Simulation summary

An isolated sheet of GaIn5Te6 was studied in r²SCAN, where its electron affinity (EA) equals 3.8 eV. An isolated sheet of GeTe was studied in r²SCAN, where its electron affinity (EA) equals 3.3 eV.